DFT results

Task: estimate the HSE06-D3(BJ)//r2SCAN+rVV10 result for the etch step (*O)3HfF + H2O(g) → (*O)2HfF(OH)···*OH (H2O adding across the Hf-O back bond; Hf in place of the reacting Si atom) on hydroxylated (101) face of α-cristobalite (SiO2) bearing 4.9 Q³ silanols per nm² (1.63 nm² cell).
Answer: calculated pre-reaction bandgap of the thin slab with surface states 7.67 eV, highest occupied level of the slab relative to the vacuum level before reaction -9.11 eV, lowest unoccupied level of the slab relative to the vacuum level before reaction -1.45 eV, calculated energy gap E_g of the thin slab with its surface states at the transition state 7.63 eV and calculated band gap of the thin slab with adsorbed products, including surface states 7.62 eV

Q: What does HSE06-D3(BJ)//r2SCAN+rVV10 give for the etch step (*NH)2(*O)Si(OH) + HF(g) + HF(g) → (*NH)(*O)SiF(OH) + *NH2 + HF(g) (HF breaking the Si-N back bond, with a second HF as the proton's relay) on amorphous Si2N2O surface bearing 1.7 NH2 groups, 3.4 OH groups and 3.4 NH groups per square nanometer (at the Si that starts bonded to O at 1.62, O at 1.66, N at 1.70 and N at 1.73 Å, whose 1.73 Å bond breaks, 1.18 nm² cell) (remark: one patch of a glass that a learned potential made; one site of one small amorphous model; the surface is metastable, as it has a lower form)?
A: The calculated pre-reaction bandgap of the thin slab with surface states is 5.19 eV, the highest occupied level of the slab relative to the vacuum level before reaction is -6.25 eV and the lowest unoccupied level of the slab relative to the vacuum level before reaction is -1.06 eV.

Q: What does HSE06-D3(BJ)//r2SCAN+rVV10 give for the etch step (*Si)SiHCl2 + HF(g) → *SiH + SiHCl2F(g) (HF breaking the last Si-Si back bond) on Si(111), with one H on each top Si atom (1.15 nm² cell) (remark: its k-points omit Γ, so the gap may be too wide)?
A: The calculated pre-reaction bandgap of the thin slab with surface states is 1.85 eV, the highest occupied level of the slab relative to the vacuum level before reaction is -5.60 eV, the lowest unoccupied level of the slab relative to the vacuum level before reaction is -3.74 eV, the calculated energy gap E_g of the thin slab with its surface states at the transition state is 1.86 eV, the calculated electronic gap of the thin product slab (surface states included, no gas-phase products present) is 1.85 eV and the highest occupied energy level of the slab relative to vacuum after the reaction step and removal of any gaseous product is -5.27 eV.

Q: What does HSE06-D3(BJ)//r2SCAN+rVV10 give for the etch step (*C)SiH3 + H(g) → *C• + SiH4(g) (H• breaking the last Si-C back bond, from the Si side; once the site has reacted with 2 H2) on 4H-SiC(0001) with a single hydrogen atom chemisorbed on each first-layer Si atom (0.98 nm² cell) (remark: on the hexagonally stacked one of this polytype's two terraces)?
A: The calculated pre-reaction bandgap of the thin slab with surface states is 3.41 eV, the highest occupied level of the slab relative to the vacuum level before reaction is -6.41 eV and the lowest unoccupied level of the slab relative to the vacuum level before reaction is -3.00 eV.

Q: What does HSE06-D3(BJ)//r2SCAN+rVV10 give for the etch step (*N)3Si(NH2) + HF(g) → (*N)3SiF + NH3(g) (HF replacing NH2) on β-Si3N4(10-10) with NH2 and NH coverages of 4.5 and 4.5 nm⁻² (1.32 nm² cell)?
A: The calculated pre-reaction bandgap of the thin slab with surface states is 4.67 eV, the highest occupied level of the slab relative to the vacuum level before reaction is -5.52 eV, the lowest unoccupied level of the slab relative to the vacuum level before reaction is -0.85 eV, the calculated electronic gap of the thin product slab (surface states included, no gas-phase products present) is 4.80 eV, the highest occupied energy level of the slab relative to vacuum after the reaction step and removal of any gaseous product is -5.66 eV and the E_LUMO of the reacted slab (E_vac = 0, any gas product removed) is -0.86 eV.

Task: estimate the HSE06-D3(BJ)//r2SCAN+rVV10 result for the etch step (*Ge)(*GeH)(*Si)SiH + F2(g) → (*GeH)(*Si)SiHF + *GeF (F2 breaking the Si-Ge back bond) on (2×1) Si0.5Ge0.5(100) with one hydrogen atom chemisorbed on each atom of the surface dimers (at the Si that starts bonded to H at 1.49, Si at 2.36, Ge at 2.40 and Ge at 2.45 Å, whose 2.40 Å bond breaks, 1.22 nm² cell) (remark: its k-points omit Γ, so the gap may be too wide; one random arrangement of the alloy).
Answer: calculated pre-reaction bandgap of the thin slab with surface states 2.07 eV, highest occupied level of the slab relative to the vacuum level before reaction -5.26 eV, lowest unoccupied level of the slab relative to the vacuum level before reaction -3.19 eV, calculated electronic gap of the thin product slab (surface states included, no gas-phase products present) 2.21 eV, highest occupied energy level of the slab relative to vacuum after the reaction step and removal of any gaseous product -5.61 eV and E_LUMO of the reacted slab (E_vac = 0, any gas product removed) -3.40 eV

Task: estimate the HSE06-D3(BJ)//r2SCAN+rVV10 result for the reaction N (adatom) + Ge (top layer) → N (top layer) + Ge (adatom) (incorporation of an adatom) on clean Si(001)-2×1, with its top layer of Ge (2.36 nm² cell) (remark: its k-points omit Γ, so the gap may be too wide).
Answer: calculated gap of the thin slab with its surface states (with N as an adatom) 0.57 eV, highest occupied level of the slab (with N as an adatom, relative to vacuum) -5.19 eV, lowest unoccupied level of the slab (with N as an adatom, relative to vacuum) -4.62 eV, calculated gap of the thin slab with its surface states (with N in the top layer, and the Ge atom that it displaced as an adatom nearby) 1.02 eV, highest occupied level of the slab (with N in the top layer, and the Ge atom that it displaced as an adatom nearby, relative to vacuum) -5.17 eV and lowest unoccupied level of the slab (with N in the top layer, and the Ge atom that it displaced as an adatom nearby, relative to vacuum) -4.15 eV

Q: What does r2SCAN+rVV10 give for the etch step (*Ge)(*GeH)2GeH + NH3(g) → (*Ge)(*GeH)GeH(NH2) + *GeH2 (NH3 breaking the Ge-Ge chain bond) on Ge(110), with one H on each top Ge atom (1.36 nm² cell) (remark: its k-points omit Γ, so the gap may be too wide)?
A: The calculated pre-reaction bandgap of the thin slab with surface states is 2.13 eV, the calculated energy gap E_g of the thin slab with its surface states at the transition state is 2.08 eV and the calculated band gap of the thin slab with adsorbed products, including surface states is 2.09 eV.

Q: What does HSE06-D3(BJ)//r2SCAN+rVV10 give for the reaction AlMe3 → AlMe2* + Me* (dissociative adsorption) on bare monoclinic HfO2(-111) (1.31 nm² cell)?
A: The calculated pre-reaction bandgap of the thin slab with surface states included is 5.62 eV, the highest occupied level of the slab relative to the vacuum level before the reaction is -7.55 eV, the slab LUMO energy relative to vacuum before the reaction step is -1.94 eV, the calculated band gap E_g of the thin slab with surface states at the transition-state geometry is 4.92 eV and the calculated thin-slab band gap including surface states with the products adsorbed is 4.29 eV.

Q: What does HSE06-D3(BJ)//r2SCAN+rVV10 give for the etch step *OH + *OH → *O + H2O(g) (H2O forming from OH and a neighbouring OH; once the site has reacted with 2 HBr) on bare MgO(100) (1.41 nm² cell) (remark: the saddle covers only a later part of the step)?
A: The calculated energy gap E_g of the thin slab with its surface states at the transition state is 3.88 eV.

Q: What does HSE06-D3(BJ)//r2SCAN+rVV10 give for the etch step CH2F2(g) → CH2F (on 1 O) + F (on 1 Al) (CH2F2 breaking its C-F bond) on bare α-Al2O3(0001) (1.37 nm² cell)?
A: The calculated pre-reaction bandgap of the thin slab with surface states is 6.16 eV, the highest occupied level of the slab relative to the vacuum level before reaction is -7.43 eV, the lowest unoccupied level of the slab relative to the vacuum level before reaction is -1.28 eV, the calculated energy gap E_g of the thin slab with its surface states at the transition state is 4.28 eV and the calculated band gap of the thin slab with adsorbed products, including surface states is 5.87 eV.

Q: What does HSE06-D3(BJ)//r2SCAN+rVV10 give for the etch step *Al + *OH + HF(g) → *Al-F + H2O(g) (HF turning OH into H2O) on AlN(10-10) with each topmost Al capped by one OH and each topmost N by one H (0.93 nm² cell) (remark: the surface is metastable, as it has a lower form)?
A: The calculated pre-reaction bandgap of the thin slab with surface states is 5.85 eV, the highest occupied level of the slab relative to the vacuum level before reaction is -7.55 eV, the lowest unoccupied level of the slab relative to the vacuum level before reaction is -1.69 eV, the calculated energy gap E_g of the thin slab with its surface states at the transition state is 5.86 eV, the calculated electronic gap of the thin product slab (surface states included, no gas-phase products present) is 5.87 eV and the highest occupied energy level of the slab relative to vacuum after the reaction step and removal of any gaseous product is -7.78 eV.